In at the coincidence boundary between Cu (111) and hexagonal wurtzite AlN (0001) terminated by Al, preferred site, area per solute 0.72 nm², surface cell ratio 13:9, relative rotation 13.9°, residual AlN strain -2.2% / -2.2%
functional: r²SCAN
remark: an idealized interface, with no sites tried inside the AlN
r_min(In–Cu) measured from the solute: 2.60 Å
r_min(In–Al) measured from the solute: 2.86 Å
r_min(In–N) measured from the solute: 3.02 Å
In solute charge from Bader analysis: 0.06 e
Voronoi polyhedral volume of the In solute atom: 14.0 Å3